Simulation summary

Ba2NiSi3 (P-62m) | r²SCAN | mass density: 4.73 g cm⁻³ | energy relative to competing phases: 2 meV atom⁻¹ | energy of cohesion: 4.34 eV/atom | density of states at the Fermi energy: 0.43 per eV per atom
Mg$_{4}$SiS$_{6}$ (Cc, No. 9) | r²SCAN | mass density: 2.22 g cm⁻³ | energy relative to competing phases: 44 meV atom⁻¹ | energy of cohesion: 4.07 eV/atom
Ti$_{5}$Mn$_{7}$ (P$\bar{3}$m1, No. 164) | r²SCAN | net magnetic moment μ: 0.63 μB per atom
Fe$_{13}$Si$_{2}$ (P$\bar{1}$, No. 2), ($\bar{1}$11) facet | r²SCAN | workfunction: 4.16 eV
MnCoP2 (Pmc21) | r²SCAN | bulk elastic modulus: 164 GPa
Mg$_{2}$SeS (P$\bar{4}$m2, No. 115) | r²SCAN | formation energy: -1.55 eV/atom
Ti$_{2}$Si$_{2}$O$_{7}$ (C2/m, No. 12) | r2SCAN+U+rVV10 | formation energy: -3.14 eV/atom
Ga$_{2}$CS (I$\bar{4}$2d, No. 122), temperature: 300, mass of: S, mass: 82.9 | Boltzmann equation in r2SCAN, with S's mass set to 82.9 | directionally averaged κ$_{L}$ at 300 K from the r2SCAN phonon BTE with one element's mass altered: 27.27 W/mK | lattice thermal conductivity along the most conductive direction at 300 K (BTE, r2SCAN, atomic mass of one element changed): 30.14 W/mK | lattice thermal conductivity along the least conductive direction at 300 K (BTE, r2SCAN, one element's atomic mass modified): 25.84 W/mK | ratio of maximum to minimum directional lattice thermal conductivity at 300 K from the Boltzmann transport equation with r2SCAN and an altered atomic mass for one element: 1.17 | κ$_{lat}$ (avg., isotopically pure, 300 K, r2SCAN-BTE, mass of one element modified): 28.89 W/mK | mean phonon Γ/ω at 300 K (r2SCAN BTE, atomic mass of one species altered): 0.29 %
LiAgGa$_{2}$Te$_{4}$ (I$\bar{4}$, No. 82) | r²SCAN | formation energy: -0.54 eV/atom
Sc$_{2}$TiO$_{5}$ (Cmc2$_{1}$, No. 36) | strained cells' levels (r2SCAN, without spin-orbit coupling) | valence-band deformation potential: 2.2 eV
Sc$_{2}$SeS$_{2}$ (Fddd, No. 70) | HSE06 | calculated E$_{g}$ (direct): 1.62 eV | mass density: 3.47 g cm⁻³ | energy relative to competing phases: 1 meV atom⁻¹
MgZn$_{4}$Se$_{5}$ (P3m1, No. 156) | r²SCAN | mass density: 4.82 g cm⁻³ | energy relative to competing phases: 14 meV atom⁻¹ | energy of cohesion: 2.99 eV/atom
HfZr$_{4}$C$_{5}$ (I4/m, No. 87) | a learned potential, quasi-harmonic to first order, on a structure that the potential relaxed and DFT didn't | thermal expansion coefficient along the c axis at 300 K from a machine-learned potential: 5.3 ppm/°C
YThN$_{2}$ (R$\bar{3}$m, No. 166) | r²SCAN | volume: 16.0 Å^3/atom
Mn$_{3}$Nb$_{6}$O$_{11}$ (P$\bar{3}$m1, No. 164) | r²SCAN | formation energy: -2.37 eV/atom
CaGeN (P4/nmm, No. 129), (110) facet | r²SCAN | workfunction: 2.89 eV